Computed values

## monoclinic C8H4KNO2 (#14)
HSE06 hybrid DFT results
computed monolayer band gap: 3.88 eV

## monoclinic C8H11FeO5 (#11)
HSE06 hybrid DFT results
computed monolayer band gap: 3.69 eV

## monoclinic SiP (#12)
r2SCAN+rVV10 results
computed monolayer band gap: 2.15 eV
computed E_g,dir (monolayer): 2.19 eV

## Pt2TeS6 (P-31m)
HSE06 hybrid DFT results
computed monolayer band gap: 1.27 eV

## monoclinic Ca2HgBr6 (#12)
r2SCAN+rVV10 results
computed monolayer band gap: 2.82 eV
computed E_g,dir (monolayer): 2.83 eV
computed monolayer band gap with spin-orbit coupling: 2.78 eV

## ZrSe2 (P63mc)
HSE06 hybrid DFT results
computed monolayer band gap: 1.19 eV

## orthorhombic YB (#63)
r2SCAN+rVV10 results
computed monolayer band gap: 0.00 eV

## monoclinic C6H8KNO4 (#15)
HSE06 hybrid DFT results
computed monolayer band gap: 4.15 eV

## monoclinic TeSe2 (#12)
HSE06 hybrid DFT results
computed monolayer band gap: 2.05 eV

## triclinic ScPSe3S (#2)
HSE06 hybrid DFT results
computed monolayer band gap: 2.33 eV

## CaSn2N2 (R-3m)
HSE06 hybrid DFT results
computed monolayer band gap: 2.49 eV

## monoclinic TaTcS4 (#6)
HSE06 hybrid DFT results
computed monolayer band gap: 1.40 eV

## triclinic Ba(PF6)2 (#1)
r2SCAN+rVV10 results
computed monolayer band gap: 8.64 eV
computed E_g,dir (monolayer): 8.64 eV

## monoclinic CrPSe2S2 (#12)
HSE06 hybrid DFT results
computed monolayer band gap: 1.70 eV

## orthorhombic InSbSe3 (#36)
HSE06 hybrid DFT results
computed monolayer band gap: 0.83 eV

## monoclinic TiTe5 (#8)
r2SCAN+rVV10 results
computed monolayer band gap: 0.31 eV
computed E_g,dir (monolayer): 0.50 eV
computed monolayer band gap with spin-orbit coupling: 0.15 eV

## trigonal BiGeTe3 (#162)
r2SCAN+rVV10 results
computed monolayer band gap: 1.36 eV
computed E_g,dir (monolayer): 1.72 eV
computed monolayer band gap with spin-orbit coupling: 0.81 eV

## C4H5CdClN2O3 (P21/c)
HSE06 hybrid DFT results
computed monolayer band gap: 5.51 eV

## monoclinic IrBr2Cl (#12)
HSE06 hybrid DFT results
computed monolayer band gap: 3.19 eV

## monoclinic Ta2IrTe6 (#12)
r2SCAN+rVV10 results
computed monolayer band gap: 0.00 eV

## tetragonal BaSnF4 (#129)
HSE06 hybrid DFT results
computed monolayer band gap: 5.08 eV

## tetragonal LiY(BH4)4 (#111)
r2SCAN+rVV10 results
computed monolayer band gap: 6.39 eV
computed E_g,dir (monolayer): 6.56 eV

## monoclinic Mg3(TeO3)2Cl2 (#12)
HSE06 hybrid DFT results
computed monolayer band gap: 5.47 eV

## LiMnCl4 (P-1)
HSE06 hybrid DFT results
computed monolayer band gap: 2.55 eV